DFT results

Ti2Co3Al in P4/mmm, neutral Co vacancy (next to 4 Al and 4 Ti), 24-atom cell
functional: r2SCAN meta-GGA
mean outward shift of the defect site's first shell of neighbours: -0.032 Å
largest shift of a host atom: 0.097 Å

Bi1 K1 P2 S6 in No. 4, neutral vacancy on the bismuth sublattice, 40-atom cell
functional: mTASK
net spin moment of the cell: 1 μB
largest spin moment on one atom: 0.318 μB

TaWS3Te, sheet
functional: r2SCAN+D3(BJ)
density of states within about 0.4 eV of the Fermi level: 0.472 states/eV per atom

O1 Sn2 Ti6 (0001) in No. 164, 4.7 Å film
functional: DFT (PBEsol)
density of states within about 0.2 eV of the Fermi level: 1.378 states/eV per atom